Computed values

At the r2SCAN molecular dynamics level, one impact of a neutral 25 eV Ar atom on α-quartz SiO₂(0001) (9.7 geminal silanols per nm²) with 9.7 OH per nm² replaced by F (incident along the surface normal, aim point 0.1 Å from the topmost Si, trajectory 0.91 Å from F (1.3 Å above the top) and 0.10 Å from a top Si, T = 0 K) (remark: not checked against measurements; one trajectory, not a mean) shows a number of ruptured substrate bonds in the final configuration of 0.00.